[r2SCAN] Na4Ca4Mn8Sn3Sb5 in P4mm: bulk elastic modulus = 42 GPa
[r²SCAN+rVV10] Zr3Zn in Pm-3m: bulk elastic modulus = 100 GPa
[PBEsol] KCa3N12 in P6/mmm: bulk elastic modulus = 60 GPa
[r²SCAN+U] Lu2CrTaO7 in Imma: bulk elastic modulus = 201 GPa
[r2SCAN] CsRbBi2 in P21/c: bulk elastic modulus = 11 GPa
[r2SCAN] CuGa2AsSe2 in I-4m2: bulk elastic modulus = 70 GPa
[r²SCAN+D4] Nb2V in P-3m1: bulk elastic modulus = 148 GPa
[r2SCAN] PtSnO4 in P21212: bulk elastic modulus = 201 GPa
[r2SCAN] V3BN in Pnma: bulk elastic modulus = 279 GPa
[r2SCAN] SnSi2N2 in Cmc21: bulk elastic modulus = 101 GPa
[r2SCAN] ilmenite ZnSnO3: bulk elastic modulus = 170 GPa
[r²SCAN+U] Hg2WO4 in C2/c: bulk elastic modulus = 65 GPa